Calculated properties

| Crystal | Method | Remark | Reaction energy E_rxn, non-interacting separate adsorbates [eV] |
|---|---|---|---|
| *CH3CHC → *CH2CHC + *H over Ru(0001) | RPBE//rev-vdW-DF2 | not checked against measurements | 0.11 |